compound & symmetry & theory & remark & formation energy [eV/atom] & measured \\
\hline
Ti3NiSi8 & Cmmm & DFT (r2SCAN) & doubtful: it includes the strain energy of another functional's geometry & -0.26 & - \\
AlBNSb & Pmm2 & DFT (PBEsol) & - & -0.06 & - \\
VNbCo6 & P4/mmm & DFT (PBE) & doubtful: it includes the strain energy of another functional's geometry & -0.11 & - \\
GeSi11 & Cm & DFT (PBEsol) & - & 0.02 & - \\
BaSrTiZrO6 & Pmmm & SevenNet-0 (machine-learned potential) & - & -3.19 & - \\
Sn2PbSi & R3m & DFT (LDA) & doubtful: it includes the strain energy of another functional's geometry & 0.23 & - \\
Li2AlBZrO6 & R3m & MACE-MPA-0 (machine-learned potential) & - & -2.60 & - \\
GeSi6C7 & R3m & DFT (PBE) & - & -0.17 & - \\
PbBiSbSe4 & R3m & DFT (LDA) & - & -0.37 & - \\
Pd4Au3Ag2Cd3 & P-3m1 & DFT (PBEsol) & - & -0.22 & - \\
K2NCl & P-6m2 & WC & doubtful: it includes the strain energy of another functional's geometry & -0.90 & - \\
ZrHfN2 & P-6m2 & PET-OMat-S (machine-learned potential) & - & -1.77 & - \\
MgTe3 & P-421m & DFT (r2SCAN) & - & -0.32 & - \\
PtNi3SiGe3 & Pm & DFT (PBE) & doubtful: it includes the strain energy of another functional's geometry & -0.38 & - \\
cubic K2SiF6 & Fm-3m & MS2 & - & -3.05 & formation enthalpy -2956 kJ/mol, or -3.4041 eV/atom (298 K) \\
CuAl2Se4 & Fd-3m & SevenNet-l3i5 (machine-learned potential) & - & -0.65 & - \\
Pb2TiSnO6 & I4/m & DFT (LDA) & - & -2.21 & - \\
Ca2BiTaO6 & I4/m & DFT (PBE) & - & -2.43 & - \\
CsKO & F-43m & DFT (LDA) & - & -1.25 & - \\
W3MoO12 & I4mm & DFT (PBE) & doubtful: it includes the strain energy of another functional's geometry & -2.17 & - \\
CaMgNH & I-4m2 & DFT (r2SCAN) & - & -0.74 & - \\
LiSn2SbBr8 & P4mm & DFT (LDA) & doubtful: it includes the strain energy of another functional's geometry & -0.90 & - \\
Sc3InN4 & C2/c & DFT (PBE) & - & -1.33 & - \\
VNbN2 & P63/mmc & DFT (r2SCAN) & doubtful: it includes the strain energy of another functional's geometry & -1.22 & - \\
MgCuO2 & P-6m2 & r2SCAN+D4 & - & -1.83 & - \\
NaBi2 & Fd-3m & DFT (PBE) & doubtful & -0.13 & - \\
MgHgSeTe & Pmm2 & MS2 & - & -0.64 & - \\
CdS & P-6m2 & PBE+D4 & - & -0.43 & CdS (hexagonal, P63mc): formation enthalpy -161.9 kJ/mol \\
LuTi5 & P6/mmm & DFT (PBE) & - & 0.26 & - \\
In4Si3O12 & I-43d & DFT (r2SCAN) & doubtful: it includes the strain energy of another functional's geometry & -2.25 & - \\
NbMo3 & Pm-3m & TPSS & - & 0.45 & - \\
WSSe & P-6m2 & PBE+D3(BJ) & - & -0.74 & - \\